compound  symmetry  system  theory  remark  result
Zn2SeS  P-4m2  Zn vacancy  r2SCAN with HSE06 band edges  -  unpaired electrons (charge +2) 0.00; unpaired electrons (charge 0) 0.00; unpaired electrons (charge -1) 1; unpaired electrons (charge -2) 0.00
BaRh2Ge4S6  Pbca  Rh vacancy  r2SCAN with HSE06 band edges  -  unpaired electrons (charge +1) 0.00; unpaired electrons (charge 0) 1; unpaired electrons (charge -2) 1; unpaired electrons (charge -3) 0.00
Er$_{3}$CuSnS$_{7}$  P6$_{3}$, no. 173  $\mathrm{Sb_{Sn}}$ center  r2SCAN with HSE06 band edges  -  unpaired electrons (charge +1) 0.00; unpaired electrons (charge 0) 1; unpaired electrons (charge -1) 0.00
cristobalite-type boron arsenate  -  $\mathrm{Mo_{As}}$ center  r2SCAN with HSE06 band edges  -  unpaired electrons (charge +1) 0.00; unpaired electrons (charge 0) 1; unpaired electrons (charge -1) 0.00; unpaired electrons (charge -2) 1
SrSnV$_{2}$O$_{8}$  C2/c, no. 15  $\mathrm{N_{O}}$ center, site 8f at 0.23 0.23 0.21  r2SCAN with HSE06 band edges  further charges may be stable  unpaired electrons (charge +3) 0.00; unpaired electrons (charge +2) 1; unpaired electrons (charge 0) 1; unpaired electrons (charge -1) 0.00
1:2 ordered perovskite barium magnesium niobate  -  $\mathrm{V_{Ba}}$ center, site 2d at 1/3 2/3 0.33  r2SCAN with HSE06 band edges  -  unpaired electrons (charge +2) 0.00; unpaired electrons (charge +1) 1; unpaired electrons (charge 0) 0.00; unpaired electrons (charge -1) 1; unpaired electrons (charge -2) 0.00
PdGeS$_{3}$  C2/m, no. 12  $\mathrm{Pd_{Ge}}$ center  r2SCAN+rVV10 with HSE06 band edges  -  unpaired electrons (charge +1) 1; unpaired electrons (charge 0) 0.00; unpaired electrons (charge -1) 1; unpaired electrons (charge -2) 0.00
Ag2BeSiSe4  I-4  Si vacancy  r2SCAN with HSE06 band edges  -  unpaired electrons (charge +2) 0.00; unpaired electrons (charge +1) 1; unpaired electrons (charge 0) 0.00; unpaired electrons (charge -1) 1; unpaired electrons (charge -2) 0.00; unpaired electrons (charge -3) 1
β-BaHf(PO$_{4}$)$_{2}$  -  $\mathrm{V_{O}}$ center, site 2d at 1/3 2/3 0.06  r2SCAN with HSE06 band edges  further charges may be stable; The perfect crystal gains by a distortion that a defect or a carrier set off in another calculation, so it is probably unstable at 0 K, and these numbers are for the undistorted form; From another starting structure this defect rearranged the whole cell, so a lower form exists, its energies are upper limits, and its levels may be wrong  unpaired electrons (charge +2) 0.00; unpaired electrons (charge +1) 1; unpaired electrons (charge 0) 0.00
calcium metagermanate garnet  -  $\mathrm{Ca_{Ge}}$ center, site 4b at 0 0.25 0.62  r2SCAN with HSE06 band edges  further charges may be stable  unpaired electrons (charge -1) 1; unpaired electrons (charge -2) 0.00
ThNF (thorium nitride fluoride)  R$\bar{3}$m, no. 166  $\mathrm{Nb_{Th}}$ center  r2SCAN with HSE06 band edges  further charges may be stable  unpaired electrons (charge +1) 0.00; unpaired electrons (charge 0) 1
CaTa$_{2}$O(P$_{4}$O$_{13}$)(P$_{2}$O$_{7}$)  C2/m, no. 12  $\mathrm{Li_{Ca}}$ center  r2SCAN with HSE06 band edges  further charges may be stable  unpaired electrons (charge 0) 1; unpaired electrons (charge -1) 0.00
AgZn$_{2}$InS$_{4}$  I$\bar{4}$2m, no. 121  $\mathrm{N_{S}}$ center  r2SCAN with HSE06 band edges  -  unpaired electrons (charge 0) 1; unpaired electrons (charge -1) 0.00
Al$_{4}$SiO$_{8}$  C2/m, no. 12  $\mathrm{V_{Si}}$ center  r2SCAN with HSE06 band edges  further charges may be stable  unpaired electrons (charge +1) 1; unpaired electrons (charge 0) 2; unpaired electrons (charge -1) 3; unpaired electrons (charge -2) 2; unpaired electrons (charge -3) 1; unpaired electrons (charge -4) 0.00
Li2W2O7  P-1  Cl on O's site, site 2i at 0.08 0.71 0.87  r2SCAN with HSE06 band edges  -  unpaired electrons (charge +1) 0.00; unpaired electrons (charge 0) 1
Ba2ZnSi2O7  C2/c  Mn on Zn's site  r2SCAN with HSE06 band edges  further charges may be stable  unpaired electrons (charge +2) 3; unpaired electrons (charge +1) 4; unpaired electrons (charge 0) 5